Calculated properties

- MoP (P-6m2), Ir on Mo's site: RPBE on r2SCAN geometries (remark: not checked against measurements) heat of solution of iridium (references: bulk Ir and bulk Mo) 1.65 eV
- an extra Ag atom in amorphous silicon oxycarbide with 9% C and no H, charge -1, Fermi level at mid-gap, mean over cells' lowest sites: DD-PBE0 on r2SCAN geometries (remark: not checked against measurements; the glass is a bond-switching model) solution energy relative to a free silver atom 0.73 eV
- Ti2N (P42/mnm), Rh on N's site: r2SCAN meta-GGA (remark: not checked against measurements) solution energy of Rh relative to bulk Rh and N<sub>2</sub> 6.83 eV
- In_i in amorphous Ir<sub>45</sub>Ta<sub>55</sub>, inserted into the largest voids, then relaxed, average over sites: RPBE on r2SCAN geometries (remark: not checked against measurements; a learned potential made the glass) solution energy relative to bulk In 1.35 eV, E<sub>sol</sub> at the TS of the minimum-barrier hop (vs. bulk In) 2.84 eV
- an extra Sn atom in amorphous Si4O5N2, charge 0, mean over cells' lowest sites: r2SCAN meta-GGA (remark: not checked against measurements; a learned potential made the glass) solution energy relative to bulk Sn 1.26 eV, solution energy relative to a free tin atom -1.87 eV
- TaSi<sub>2</sub> (tantalum disilicide) (P6<sub>2</sub>22, hexagonal), Si-site Ga: optB86b-vdW on r2SCAN geometries (remark: not checked against measurements) heat of solution of gallium (references: bulk Ga and bulk Si) 0.33 eV
- WC (tungsten carbide) (P-6m2, hexagonal), W-site Fe, chemical potentials bounded by the elemental phases or spontaneous vacancy formation, competing compounds not considered: PBEsol on r2SCAN geometries (remark: not checked against measurements) Fe impurity formation energy in the W-rich limit, referenced to bulk Fe 1.92 eV, Fe impurity formation energy in the C-rich limit, referenced to bulk Fe 1.43 eV
- Hf (hafnium) (P6<sub>3</sub>/mmc, hexagonal), substitutional Sn: RPBE on r2SCAN geometries (remark: not checked against measurements) solution energy of Sn relative to bulk Sn -0.74 eV
- MoN (molybdenum mononitride) (Pnma, orthorhombic), Mo-site Ga: RPBE on r2SCAN geometries (remark: not checked against measurements; the perfect host can distort, which makes this less sure) heat of solution of gallium (references: bulk Ga and bulk Mo) 1.96 eV
- Mo3Al (Pm-3n), Cd on Al's site: optB86b-vdW on r2SCAN geometries (remark: not checked against measurements) heat of solution of cadmium (references: bulk Cd and bulk Al) 2.21 eV
- Y interstitial in amorphous SiOCN with an H content of 11%, defect charge +1, E<sub>F</sub> at mid-gap, mean over cells (lowest-energy site in each): r2SCAN+rVV10 on r2SCAN geometries (remark: not checked against measurements; the glass is a bond-switching model) solution energy relative to bulk Y -1.57 eV, solution energy relative to a free yttrium atom -5.90 eV
- NbAl<sub>3</sub> (niobium trialuminide) (I4/mmm, tetragonal), Al-site Mo, most stable of the symmetry-inequivalent sites, chemical-potential limits from the pure elements or the onset of spontaneous vacancies, other compounds neglected: RPBE on r2SCAN geometries (remark: not checked against measurements) Mo impurity formation energy in the Nb-rich limit, referenced to bulk Mo 1.38 eV, Mo impurity formation energy in the Al-rich limit, referenced to bulk Mo 1.94 eV